Calculated properties

## Sc4InAl3N8 in #10
r²SCAN results
formation energy from the elements: -1.47 eV/atom

## TaNbO5 in P2/m
LAK results
remark: doubtful: it includes the strain energy of another functional's geometry
formation energy from the elements: -2.92 eV/atom

## TiW3 in #225
MACE-MPA-0 (machine-learned potential) results
formation energy from the elements: -0.07 eV/atom

## Cd4Hg4Te3SSe4 in #160
PBE results
formation energy from the elements: -0.35 eV/atom